Computed values

corundum (Al2O3), pair made of a Cl-on-O substitution and a Mg-on-Al substitution (Cl_{O}–Mg_{Al}), charge state 0 | r2SCAN | Bader partial charge q on one aluminum atom lying 3.0 Å from the defect center 2.49 e | mean Bader charge on 2 O atoms at 3.3 Å from the defect centre -1.67 e | Bader partial charge q on one aluminum atom lying 3.4 Å from the defect center 2.51 e | Bader partial charge q on one oxygen atom lying 3.6 Å from the defect center -1.67 e | Bader partial charge q on one oxygen atom lying 3.8 Å from the defect center -1.67 e | Bader partial charge q on one aluminum atom lying 4.4 Å from the defect center 2.51 e
sinoite (Si2N2O), pair made of an Al-on-Si substitution and a P-on-Si substitution (Al_{Si}–P_{Si}), charge 0, atom: Al with 1 O at 1.77 Å and 3 N at 1.81 to 1.82 Å, part of the defect | r2SCAN | ground-state Bader charge of Al 2.45 e
rhombohedral LaAlO3 [#167], pair made of a Ca-on-La substitution and H at an interstitial site (Ca_{La}–H_{i}), charge 0, atom: Al with 6 O at 1.82 to 2.05 Å, 2.0 Å from the defect | r2SCAN | ground-state Bader charge of Al 2.51 e | defect-induced change in the Bader charge on aluminum -0.01 e
bare AlN(10-10), surface Al atom (bonded to 3 N, and to I of the adsorbate; level with the adsorbate-free surface's top heavy atom) beside intact adsorbed SiH2I2, coverage 1.08 per nm² | r²SCAN on r²SCAN+rVV10 geometries (remark: at best metastable, as a reacted form is lower) | ground-state Bader charge of Al 2.36 e | Bader charge on Al in the core-hole state, including the charge of the hole 2.45 e